First-principles data

crystal  space group  functional  absorptive part of the interband relative permittivity at 3 eV  absorptive part of the interband relative permittivity at 5 eV
RhPd2Zn3Ga3  #189  r²SCAN  13  8.7